Calculated properties

Crystal, Case, Theory, Remark, Result
4-layer stack of InSe in AbbA CaaC BccB CbbC stacking, "stacking notation starts at the bottom, capitals mark anions", rev-vdW-DF2, not checked against measurements, lattice constant (fixed at the lone layer's) 4.035 Å; interlayer binding energy (per interface) 15.74 meV/Å²; electrostatic potential step (vacuum above minus below) 10.1 mV; out-of-plane 2D polarization (positive upward) 0.089 pC/m
"a stack of MoS2, WS2 and WS2 (bottom to top) in AbA CaC AcA stacking", "sites lettered from the bottom, anions in capitals, strained to a common lattice", optB86b-vdW, not checked against measurements, lattice constant 3.166 Å; interlayer binding energy (per interface) 25.19 meV/Å²; electrostatic potential step (vacuum above minus below) 93.6 mV; out-of-plane 2D polarization (positive upward) 0.829 pC/m
R-stacked bilayer H-MoTe₂ along the AbA BcB → AbA CaC sliding path, "under 2 GPa of vertical compressive stress, atomic planes lettered upward, capitals mark anions", optB86b-vdW, not checked against measurements, lattice constant (fixed at the lone layer's) 3.518 Å; change in the electrostatic potential step (vacuum above minus below) 167.1 mV; switchable 2D polarization (half the magnitude of the change in the vertical dipole per area) 0.740 pC/m; 2D elastic constant C11 of one layer 89.4 N/m; 2D elastic constant C12 of one layer 19.7 N/m
a 4-layer stack of WSe2 in AbA BcB CaC AbA stacking, "sites lettered from the bottom, anions in capitals", rev-vdW-DF2, not checked against measurements, lattice constant (fixed at the lone layer's) 3.299 Å; interlayer binding energy (per interface) 22.45 meV/Å²; electrostatic potential step (vacuum above minus below) -160.5 mV; out-of-plane 2D polarization (positive upward) -1.421 pC/m